{"compound": "bare amorphous InGaZnO4 substrate", "system": "surface Zn atom (bonded to 3 O, and to C of the adsorbate; 1.0 Å below the adsorbate-free surface's top heavy atom) beside intact adsorbed AlEt3, areal coverage of 0.86 per square nanometer", "method": "r²SCAN ΔSCF on r²SCAN+rVV10 geometries", "remark": "its lab check passed, but had no case like this; one small patch, and a learned potential made the glass; its calibration, in a metal, may not carry over; at best metastable, as a reacted form is lower", "binding energy Eb of the zinc 2p3/2 level with respect to the vacuum level of the surface without adsorbates (calibrated to one measured line) [eV]": 1027.82}
{"compound": "alpha-quartz silicon(IV) oxide", "system": "F_i–N_O, charge -1, spin 1/2, about C1 symmetry, nucleus: O with 2 Si at 1.61 to 1.62 Å, 2.8 Å from the atom with the most spin", "method": "r²SCAN on HSE06 geometries", "remark": "in a test radical the isotropic part was over 25% off the all-electron value", "Fermi contact hyperfine coupling a_iso of ¹⁷O [MHz]": -4.10, "oxygen-17 anisotropic hyperfine constant b, defined by A∥ = a + 2b [MHz]": -3.59}
{"compound": "reaction MoCp2Cl2* + O* → Mo(cyclo[CCHCHCHCH])CpCl2* + OH* on Mo(110)", "method": "optB88-vdW//rev-vdW-DF2", "remark": "the same calculation in rev-vdW-DF2 missed its lab check; the path may rise further; the barrier may be far too high, as the path may not begin at the reactant's lowest pose; only an estimate, as no saddle converged; further bonds break past the saddle", "energy barrier measured from the isolated adsorbed reactants [eV]": 0.75}
{"compound": "elemental ruthenium (Ru)", "space_group": "P63/mmc", "system": "uniaxial tension along [0001] superimposed on a constant hydrostatic pressure of 8 GPa, other stress components relaxed, stress and strain relative to the hydrostatic state", "method": "DFT (r2SCAN)", "remark": "not checked against measurements; approximate; only a few wavevectors were tested", "soft-phonon-limited theoretical strength (true stress) [GPa]": 40.9, "engineering strain at which the crystal first becomes unstable in tension [%]": 7.9}
{"compound": "amorphous gallium-zinc oxide (1:5 Ga:Zn)", "system": "O atom (bonded to 1 Ga and 2 Zn at 1.83 to 2.00 Å), pristine, quenched model 2", "method": "LAK on r²SCAN geometries", "remark": "such values missed their lab check; a learned potential made the glass", "nuclear quadrupole coupling constant C_Q of ¹⁷O [MHz]": 4.61}
{"compound": "thermal ALD of Ir on Ir(211) from Ir(CH2CHCHCH2)Cp, then CH3OH", "system": "doses: 10 Pa for 2 s then 100 Pa for 10 s, with 5 s purges", "method": "a mean-field microkinetic model on optB88-vdW//rev-vdW-DF2 (worse than guessing on published processes)", "remark": "this model missed its lab check; every site acts as a step edge in the model; the precursor already loosens a ligand as it lands; the model has no sink for the precursor's carbon, so any that stays limits growth; no growth of Ir, with solid C favoured; that may be false, as this functional puts deposition too far uphill; not yet steady", "net number of Ir atoms deposited per unit area per cycle at 100 °C [atoms/nm²]": 0.051}
{"compound": "reaction Ir(acac)(CO)2* + H* → Ir(CO)2* + Hacac* on Si-terminated IrSi(011) (axes b < a < c)", "system": "Hacac: acetylacetone (enol), acac: acetylacetonate", "method": "optB88-vdW//rev-vdW-DF2", "remark": "the same calculation in rev-vdW-DF2 missed its lab check; only an estimate, as no saddle converged", "energy barrier measured from the isolated adsorbed reactants [eV]": 1.29}
{"compound": "elementary step AlH3* → AlH2* + H* at the Al/Sc-terminated (111) surface of Al3Sc", "method": "harmonic transition-state theory on optB88-vdW//rev-vdW-DF2", "remark": "the same calculation in rev-vdW-DF2 missed its lab check on barriers", "log10(k1/s⁻¹), forward step, T = 200 °C": 12.9, "log10(k1/s⁻¹), forward step, T = 300 °C": 12.9, "log10(k1/s⁻¹), forward step, T = 400 °C": 12.9, "lg(k_rev/s⁻¹) at 300 °C, site-normalised, unit coverages": 9.8, "log10 of the reaction probability per incident gas molecule at 300 °C": 0.0}
{"compound": "gas-phase reaction Ca(thd)2 → Ca(thd) + thd", "system": "thd: 2,2,6,6-tetramethyl-3,5-heptanedionato", "method": "a collision-limit estimate on ωB97M(2)//PBE0-D3(BJ)", "remark": "not checked against measurements", "log₁₀ of the upper-bound high-pressure-limit rate coefficient in s⁻¹ at 200 °C": -35.3, "log₁₀ of the upper-bound high-pressure-limit rate coefficient in s⁻¹ at 300 °C": -25.3, "log₁₀ of the upper-bound high-pressure-limit rate coefficient in s⁻¹ at 400 °C": -18.3}
{"compound": "monoclinic hafnium(IV) oxide", "system": "H_i–V_O, charge -1, at a 4-fold site of O, C1 symmetry, local vibrational mode: the highest of 3", "method": "DFT (r2SCAN)", "Δω_harm (H→D at the defect) [1/cm]": -426.6, "harmonic H/D frequency ratio with the defect's H replaced by D": 1.403}
{"compound": "H interstitial near the amorphous ZrO2/amorphous SiO2 interface", "system": "4.6 Å from interface 1 in a-ZrO2, bonded to 1 O for q = +1 and to 3 Zr for q = -1", "method": "hybrid DFT (HSE06)", "remark": "one site in one model; a metastable level; the H stays a proton, with its electrons on the stack's own atoms; its depth differs with its charge; this method missed its lab check; includes rebonding", "vertical defect level above the valence band edge of amorphous ZrO2, charge state -1 to 0 [eV]": 0.16, "reorganization energy in the final charge state, q = -1 → 0 [eV]": 2.45, "mass-weighted distortion ΔQ (0/-1) [amu^½ Å]": 8.0}
{"compound": "an adlayer of TaCp on Si-terminated TaSi2(10-12)", "system": "2.04 nm² cell", "method": "optB88-vdW//rev-vdW-DF2", "remark": "not checked against measurements", "average formation energy per adsorbate at a coverage of 0.5 nm⁻², relative to bulk Ta and gas-phase CH4 and H2 [eV]": 3.64, "average formation energy per adsorbate at a coverage of 1.0 nm⁻², relative to bulk Ta and gas-phase CH4 and H2 [eV]": 3.64, "average formation energy per adsorbate at a coverage of 1.5 nm⁻², relative to bulk Ta and gas-phase CH4 and H2 [eV]": 3.74}
{"compound": "splitting of surface-bound Ta(CH3)3Cl2 into surface-bound Ta(CH3)2Cl2 and CH3 on the nitrogen-terminated (10-11) face of the epsilon phase of TaN", "method": "r²SCAN+rVV10//rev-vdW-DF2", "remark": "this method puts whole depositions too far uphill", "energy of reaction with all species adsorbed separately [eV]": -1.20}
{"compound": "β-Si3N4(0001) surface with OH and NH densities of 6.0 and 6.0 nm⁻², respectively", "system": "HfCl4 adsorbed, slab cell with a surface area of 1.50 nm²", "method": "HSE06-D3(BJ)//r²SCAN+rVV10", "remark": "not checked against measurements; includes a surface proton's move; the slab has a lower form", "molecular adsorption energy (negative if bound) [eV]": -1.66}
{"compound": "the gas-phase dissociative ionization e⁻ + Ru(OMe)2 → Ru(OMe) + OCH3⁺ (rearranged) + 2 e⁻", "method": "PBE0-D3(BJ)//ωB97X-D3(BJ)", "remark": "not checked against measurements", "reaction threshold energy from thermochemistry at 0 K [eV]": 10.74}
{"compound": "trimolybdenum silicide (Mo3Si)", "space_group": "Pm-3n", "system": "random vacancies on the Mo sublattice, 6.2 defects per 100 lattice sites, i.e. 8% of the Mo sublattice, static lattice, directionally averaged", "method": "PBEsol + Kubo-Greenwood", "remark": "not checked against measurements", "residual (zero-temperature) resistivity [μΩ cm]": 104, "specific residual resistivity of the defects ρ0/c [μΩ cm per % of sites]": 17}
{"compound": "stepped 4H-SiC(0001) surface with bilayer steps, H-terminated except at the reaction site", "system": "reaction H(g) + SiH2Cl* → SiH2* + HCl(g) (abstraction by a radical) at a surface C atom at a step's edge, co-adsorbed H on an adjacent C, slab supercell with 2.62 nm² surface area per side", "method": "rev-vdW-DF2//r²SCAN+rVV10", "remark": "not checked against measurements", "adsorption energy before reaction (negative if bound) [eV]": -0.12}
{"compound": "Sn-site Sb in free-standing 1T-SnS2 single layer", "method": "hybrid DFT (HSE06)", "remark": "such sites, shapes and spins missed their lab check", "overall spin moment when the charge is +1 [μ_B]": 0.0, "Sb–S bond length to the nearest neighbor (q = +1) [Å]": 2.51, "q_Bader(Sb), charge state +1 [e]": 1.80, "overall spin moment when the charge is 0 [μ_B]": 1, "Sb–S bond length to the nearest neighbor (q = 0) [Å]": 2.61, "q_Bader(Sb), charge state 0 [e]": 1.54}
{"compound": "columbium carbide (NbC)", "space_group": "Fm-3m", "system": "diffusion of interstitial hydrogen, without tunneling correction", "method": "RPBE + harmonic transition-state theory on rescaled r²SCAN geometries and vibrations", "remark": "not checked against measurements; the barrier differs much at the rougher settings that chose the path; most of the impurity would be trapped at vacancies, so a measured diffusivity would be lower", "log₁₀ D (D in m²/s) at 100 °C": -11.2, "log₁₀ D (D in m²/s) at 400 °C": -9.1, "log₁₀ D (D in m²/s) at 800 °C": -7.9, "Arrhenius activation energy Ea of diffusion at 400 °C [eV]": 0.39, "log10 of the diffusion pre-exponential factor D0 (m²/s) at 400 °C": -6.2}
{"compound": "an O vacancy near the interface of amorphous SiO2 on amorphous InGaZnO4", "system": "3.2 Å into the amorphous SiO2 from interface 1, at a site bonded to 2 Si", "method": "hybrid DFT (HSE06)", "remark": "one site in one model", "net spin polarization N↑ − N↓ in charge state +1 [μ_B]": 1, "shortest Si-Si distance across the vacancy in charge state +1 [Å]": 2.84, "Hirshfeld spin on the main spin-bearing atom, Si, q = +1 [μ_B]": 0.31}
{"compound": "Gd-doped wurtzite GaN with Gd on 8.33% of cation sites", "system": "(0001)-oriented film at +1% biaxial strain, single Ga44Gd4N48 special quasirandom structure, monodomain", "method": "DFT (r2SCAN)", "remark": "not checked against measurements", "piezoelectric tensor element e33 [C/m²]": 1.13, "piezoelectric tensor element e31 [C/m²]": -0.37, "piezoelectric tensor element e15 [C/m²]": -0.23, "piezoelectric stress constant e31,f of a clamped thin film [C/m²]": -0.73}
{"compound": "gaseous Al(OiPr)3⁺", "system": "doublet, cation of: triisopropoxoaluminium", "method": "ωB97X-D3(BJ)", "zero point energy (ZPE) [eV]": 8.046}
{"compound": "dissociative electron attachment to gas-phase TaH2F3 yielding H⁻ and TaHF3", "method": "ωB97M-V//ωB97X-D3(BJ)", "remark": "not checked against measurements", "reaction threshold energy from thermochemistry at 0 K [eV]": 2.02}
{"compound": "alpha-tin(II) oxide", "system": "K_Sn", "method": "DD-RSH-CAM + a hydrogenic model with r²SCAN's band mass", "remark": "an unsure finite-size correction; the host's gap may be too wide; this method missed its lab check", "acceptor ionization energy (0/-) [eV]": 0.11, "(0/-) thermodynamic transition level below the conduction band edge [eV]": 0.39}